Task: estimate the PET-OMat-S (machine-learned potential) result for InAu2SbBi2(11-20) surface (space group R3m, No. 160) (9.4 Å slab).
Answer: surface energy per unit area 0.33 J/m^2

Task: estimate the optB86b-vdW result for the (10-10) surface of Y3NiAl3Ge2 (space group P-62m) (11.9 Å film) (remark: doubtful: it includes the strain energy of another functional's geometry).
Answer: surface energy per unit area 1.32 J/m^2